DFT results

crystal, space group, functional, result
Ti₄CuInC₂, No. 187, r2SCAN, D(E) averaged from about 0.2 eV below to about 0.2 eV above EF 0.735 states/eV per atom
ordered ScAs₀.₇₅Sb₀.₂₅, No. 65, r2SCAN, atomic volume 22 Å³/atom
InS (indium monosulfide), No. 58, PBEsol, wavenumber of the lowest-lying optical phonon at the Brillouin zone centre (negative if imaginary) 40.44 cm⁻¹; mean high-frequency relative permittivity 10.55; n∞ (orientational average) 3.248
HgRh2NiC, P4/mmm, LDA, wavenumber of the lowest-lying optical phonon at the Brillouin zone centre (negative if imaginary) 86.66 cm⁻¹
ZrPtGa₂, No. 63, HSE06, calculated band gap 0.0 eV
Ti₂Ta₃WC₃, No. 156, PET-OMAD-S (machine-learned potential), formation enthalpy -0.6 eV atom⁻¹
InAl₄Sb₄As, No. 160, PBEsol, wavenumber of the lowest-lying optical phonon at the Brillouin zone centre (negative if imaginary) 29.64 cm⁻¹
TiTaWRu₃, No. 156, SOGGA, formation enthalpy -0.2 eV atom⁻¹